Task: estimate the r2SCAN result for a Ga atom (bonded to 4 O; 3.05 Å from the defect) at an O vacancy (charge +2; the missing O was bonded to 2 Ga and 1 Zn; nearest metals Zn at 2.8 Å, Ga at 3.0 Å, Ga at 3.1 Å, Ga at 3.1 Å and Zn at 3.1 Å) in InGaZnO₄ (amorphous, low density, 5.24 g/cm³) (remark: such values missed their lab check; a learned potential made the glass; includes a lasting rearrangement of the glass).
Answer: ⁷¹Ga quadrupolar coupling constant C_Q -21.0 MHz and electric field gradient asymmetry parameter 0.38